Pt5S4Se6 (P1), neutral missing platinum atom (VPt) (site 2 of 5), 30-atom host supercell, chemical potentials taken from the elemental phases
functional: optB88-vdW
remark: doubtful: it includes the strain energy of another functional's geometry
defect formation energy: 2.65 eV

BeSe (P63mc), neutral missing selenium atom (VSe), -3% biaxial (0001) strain, 36-atom supercell, Se-rich conditions
functional: PBEsol
defect formation energy: 4.37 eV

SnSiC2 (P3m1), neutral missing carbon atom (VC) (site 1 of 6), 36-atom host supercell, chemical potentials taken from the elemental phases
functional: PBE
remark: doubtful: it includes the strain energy of another functional's geometry
defect formation energy: 2.86 eV

Si2CGe (P3m1), neutral Si vacancy (site 5 of 6), 36-atom cell, from the pure elements
functional: PBEsol
defect formation energy: 2.84 eV

In2GaAlO6 (R3), neutral indium antisite on the aluminum site (InAl), 40-atom host supercell, chemical potentials taken from the elemental phases
functional: PBE+D3
remark: doubtful: it includes the strain energy of another functional's geometry
defect formation energy: 4.50 eV

L12 HfIr3, neutral missing iridium atom (VIr), 32-atom supercell, Hf-rich conditions
functional: LDA
remark: doubtful: it includes the strain energy of another functional's geometry
defect formation energy: 2.57 eV

Ge7Si3 (Cm), neutral germanium antisite on the silicon site (GeSi) (site 2 of 3), 30-atom supercell, Si-rich conditions
functional: PBEsol
defect formation energy: -0.06 eV

Hf5ZrN6 (P31m), neutral missing nitrogen atom (VN), 36-atom host supercell, chemical potentials taken from the elemental phases
functional: r²SCAN
remark: doubtful: it includes the strain energy of another functional's geometry
defect formation energy: 3.68 eV

Ga4Te3Se (P3m1), neutral tellurium antisite on the selenium site (TeSe), 32-atom host supercell, chemical potentials taken from the elemental phases
functional: PBE+D3(BJ)
defect formation energy: 0.37 eV

CdHgZn2S4 (Cm), neutral missing sulfur atom (VS) (next to 3 Cd and 1 Zn), +1% biaxial (10-10) strain, 32-atom supercell, elemental reference states
functional: MACE-MPA-0+D3(BJ) (machine-learned potential)
defect formation energy: 2.66 eV

AlPO4 (I-4), neutral Al-on-P antisite, under -1.5% of biaxial strain in the (001) plane, 48-atom cell, from the pure elements
functional: PBEsol
defect formation energy: 4.96 eV

Ga2CS (P3m1), neutral missing gallium atom (VGa) (4-fold site), biaxially strained by +2% in the (0001) plane (ordered-cell indices), supercell of 36 atoms, chemical potentials of the pure elements
functional: MACE-MPA-0 (machine-learned potential)
defect formation energy: 1.07 eV

MgPbZr2S6 (Pm), neutral lead self-interstitial (Pb_{i}), 30-atom host supercell, chemical potentials taken from the elemental phases
functional: PET-MAD-S 1.6 (machine-learned potential)
defect formation energy: 0.22 eV

TiTaNbC3 (I4mm), neutral missing carbon atom (VC) (next to 1 Nb, 1 Ta and 4 Ti), 30-atom host supercell, chemical potentials taken from the elemental phases
functional: revTPSS
remark: doubtful: it includes the strain energy of another functional's geometry
defect formation energy: 0.87 eV

BiSbS3, neutral missing antimony atom (VSb) in a sheet, 20-atom host supercell, chemical potentials taken from the elemental phases
functional: r²SCAN
defect formation energy: 3.12 eV

CuPt-ordered AlGaAs2 (R3m), neutral missing gallium atom (VGa), 28-atom host supercell, chemical potentials taken from the elemental phases
functional: PBE
defect formation energy: 3.51 eV